Calculated properties

Within r2SCAN+D3(BJ), a nanosheet of ScInSe3 (P3m1, #156) (2 monolayers) is found to have an average nearest-neighbor distance of 2.582 Å, a geometric thickness (center to center of the outermost atoms) of 16.44 Å and an average layer-to-layer distance of 9.803 Å.

The (100) surface of CoCuGe2 (Pmn21, #31) (7.0 Å slab) was studied in PBEsol, where its average nearest-neighbor distance equals 2.320 Å, its extent of the slab's atomic coordinates along the surface normal equals 5.261 Å and its separation of the closest pair of atoms equals 2.277 Å.

Within r2SCAN+D3(BJ), a sheet of Sb2SeTe2 (R3m) (2 layers) is found to have an average nearest-neighbor distance of 2.949 Å, a geometric thickness (center to center of the outermost atoms) of 17.34 Å and an average layer-to-layer distance of 10.10 Å.

A nanosheet of La3LuTe12 was studied in PBE, where its average nearest-neighbor distance equals 3.149 Å, its geometric thickness (center to center of the outermost atoms) equals 9.483 Å, its lattice parameter along the a axis equals 6.212 Å, its avg. distance from La to its 9 NNs equals 3.342 Å and its avg. distance from Lu to its 9 NNs equals 3.286 Å.

Within PBE+D3(BJ), a nanosheet of TiSnS2Se2 (P2/m, #10) (layer number N = 1) is found to have an average nearest-neighbor distance of 2.508 Å, a geometric thickness (center to center of the outermost atoms) of 3.216 Å, a lattice parameter along the a axis of 3.516 Å and a b-axis lattice constant of 6.407 Å.

Within PBEsol, the (110) surface of Rb2Se3 (Cmc21, #36) (6.2 Å slab) is found to have an average nearest-neighbor distance of 2.767 Å, an extent of the slab's atomic coordinates along the surface normal of 5.077 Å and a separation of the closest pair of atoms of 2.392 Å.

Within LDA, the (11-20) surface of HfSiC2 (P3m1, #156) (5.0 Å slab) is found to have an average nearest-neighbor distance of 1.899 Å, an extent of the slab's atomic coordinates along the surface normal of 3.598 Å and a separation of the closest pair of atoms of 1.786 Å.

Within PBE, the (100) surface of TiW2 (C2/m) (15.7 Å film) is found to have an average nearest-neighbor distance of 2.681 Å, an extent of the slab's atomic coordinates along the surface normal of 14.36 Å and a separation of the closest pair of atoms of 2.513 Å.

Within PBE+D3(BJ), a nanosheet of VSnSe4 (P2/m, #10) (layer number N = 1) is found to have an average nearest-neighbor distance of 2.546 Å, a geometric thickness (center to center of the outermost atoms) of 3.164 Å, a lattice parameter along the a axis of 3.498 Å and a b-axis lattice constant of 6.593 Å.

Within PBE, the (001) surface of TiSi2-type TiGe2 (6.6 Å slab) is found to have an average nearest-neighbor distance of 2.652 Å, an extent of the slab's atomic coordinates along the surface normal of 4.594 Å and a separation of the closest pair of atoms of 2.583 Å.

Within LDA, a film, in (001) orientation, of YN (roughly 12 Å in thickness, outermost Y sites occupied by La) is found to have an average nearest-neighbor distance of 2.356 Å, a geometric thickness (center to center of the outermost atoms) of 9.935 Å and a distance from a substituted site to the nearest host atom in the film of 2.423 Å.

Within PBE, the (001) surface of NiAl (P213) (9.3 Å film) is found to have an average nearest-neighbor distance of 2.411 Å, an extent of the slab's atomic coordinates along the surface normal of 7.672 Å and a separation of the closest pair of atoms of 2.371 Å.

Within PBEsol, the (010) surface of ordered Zr0.5Ti0.5Si (P21/m, #11) (5.5 Å slab) is found to have an average nearest-neighbor distance of 2.487 Å, an extent of the slab's atomic coordinates along the surface normal of 3.892 Å and a separation of the closest pair of atoms of 2.372 Å.

Within rev-vdW-DF2, a nanosheet of CrOCl (Pmmn, #59) (2 monolayers) is found to have an average nearest-neighbor distance of 2.091 Å, a geometric thickness (center to center of the outermost atoms) of 12.86 Å and an average layer-to-layer distance of 7.773 Å.

The (100) surface of AgCu2Al3 (C2, #5) (4.5 Å slab) was studied in PBEsol, where its average nearest-neighbor distance equals 2.608 Å, its extent of the slab's atomic coordinates along the surface normal equals 2.629 Å and its separation of the closest pair of atoms equals 2.576 Å.

The (110) surface of YAl2N3 (Cmc21) (5.0 Å film) was studied in PBEsol, where its average nearest-neighbor distance equals 1.902 Å, its extent of the slab's atomic coordinates along the surface normal equals 3.831 Å and its separation of the closest pair of atoms equals 1.837 Å.